HCN on the Al-terminated (110) surface of Al3Ta was studied in RPBE//rev-vdW-DF2 (remark: the same calculation in rev-vdW-DF2 missed its lab check), where its adsorption energy E_ads (negative = bound) equals -0.58 eV and its formation energy w.r.t. CH4(g) + NH3(g) + H2(g) equals 2.62 eV. Within RPA@PBEsol//r2SCAN+rVV10, HF on β-Si3N4(0001) with 6.0 Si-H and 6.0 NH per nm² (coverage 0.67 per nm², intact) (remark: not checked against measurements) is found to have an adsorption energy (negative if bound) of -0.29 eV. acetylacetone (enol) adsorbed on TiN(111), with a full layer of NH in the places of the next N (coverage 1.08 per nm², intact) was studied in r2SCAN+rVV10 (remark: not checked against measurements; an idealized termination), where its adsorption energy (negative if bound) equals -0.63 eV. Within ωB97M-V//r2SCAN+rVV10, SiMe3Cl adsorbed on fluorinated bixbyite Y2O3(111), with 3.1 bridging F per nm² (coverage 0.52 per nm², intact) (remark: not checked against measurements; at best metastable, as a reacted form is lower in r2SCAN+rVV10) is found to have an adsorption energy (negative if bound) of -0.95 eV.